First-principles data

| crystal | space group | system | method | remark | result |
|---|---|---|---|---|---|
| diamond cubic Si | - | Cr_Si, each chemical potential set to the energy per atom of the pure element | rev-vdW-DF2 with HSE06 band edges | not checked against measurements | ΔH_f (E_F = E_VBM + E_g/2) 2.50 eV; favoured charge state with the Fermi energy at the middle of the band gap 0.00 e |
| zinc-blende InAs | F-43m | Ni on In's site, with the pure elements as reservoirs | r2SCAN+rVV10 with HSE06 band edges | not checked against measurements | ΔH_f (E_F = E_VBM + E_g/2) 1.85 eV; favoured charge state with the Fermi energy at the middle of the band gap 0.00 e |
| CdI2-type HfS₂ | - | Wᵢ, each chemical potential set to the energy per atom of the pure element | r2SCAN+rVV10 with HSE06 band edges | a lower state may be missing; not checked against measurements | ΔH_f (E_F = E_VBM + E_g/2) 0.83 eV; favoured charge state with the Fermi energy at the middle of the band gap 2 e |
| baddeleyite (ZrO₂) | - | Be_Zr, each chemical potential set to the energy per atom of the pure element | hybrid DFT (HSE06) | a hybrid suits this metal reservoir poorly; not checked against measurements | ΔH_f (E_F = E_VBM + E_g/2) 5.91 eV; favoured charge state with the Fermi energy at the middle of the band gap -2 e; formation energy at the VBM for charge state -2 11.17 eV |
| CaF₂ | Fm-3m | Ga_Ca, each chemical potential set to the energy per atom of the pure element | rev-vdW-DF2 with HSE06 band edges | not checked against measurements | ΔH_f (E_F = E_VBM + E_g/2) 5.63 eV; favoured charge state with the Fermi energy at the middle of the band gap 1 e |
| diamond-cubic Ge | Fd-3m | Re_Ge, each chemical potential set to the energy per atom of the pure element | rev-vdW-DF2 with HSE06 band edges | an unsure finite-size correction; not checked against measurements | ΔH_f (E_F = E_VBM + E_g/2) 2.77 eV; favoured charge state with the Fermi energy at the middle of the band gap -1 e |
| alpha-Al₂O₃ | R-3c | Pd_Al, each chemical potential set to the energy per atom of the pure element | r2SCAN with HSE06 band edges | not checked against measurements | ΔH_f (E_F = E_VBM + E_g/2) 8.37 eV; favoured charge state with the Fermi energy at the middle of the band gap -1 e |
| ferroelectric LiTaO3 | R3c | interstitial Mg, with the pure elements as reservoirs | rev-vdW-DF2 with HSE06 band edges | a lower state may be missing; the guest may have taken a host atom's site; not checked against measurements | ΔH_f (E_F = E_VBM + E_g/2) -3.63 eV; favoured charge state with the Fermi energy at the middle of the band gap 2 e |
| rutile GeO2 | P42/mnm | Zn on Ge's site, with the pure elements as reservoirs | r2SCAN with HSE06 band edges | not checked against measurements | ΔH_f (E_F = E_VBM + E_g/2) 3.51 eV; favoured charge state with the Fermi energy at the middle of the band gap -2 e |
| Si₂CN₄ | Aea2 | O_N, Wyckoff site 8b, CN = 1 (C), d_avg = 1.21 Å, elemental reservoirs | hybrid DFT (HSE06) | not checked against measurements | ΔH_f (E_F = E_VBM + E_g/2) -0.26 eV; favoured charge state with the Fermi energy at the middle of the band gap 0.00 e; formation energy at the VBM for charge state +1 -3.15 eV; formation energy at the VBM for charge state 0 -0.26 eV; formation energy at the VBM for charge state -1 3.12 eV |
| GeAsSe | Pnna | interstitial C, with the pure elements as reservoirs | r2SCAN+rVV10 with HSE06 band edges | a lower state may be missing; not checked against measurements | ΔH_f (E_F = E_VBM + E_g/2) 3.27 eV; favoured charge state with the Fermi energy at the middle of the band gap 0.00 e |
| zincblende GaSb | - | Pᵢ, each chemical potential set to the energy per atom of the pure element | hybrid DFT (HSE06) | an unsure finite-size correction; not converged with the cell's size; a lower state may be missing; not checked against measurements | ΔH_f (E_F = E_VBM + E_g/2) 2.76 eV; favoured charge state with the Fermi energy at the middle of the band gap 0.00 e; formation energy at the VBM for charge state 0 2.76 eV |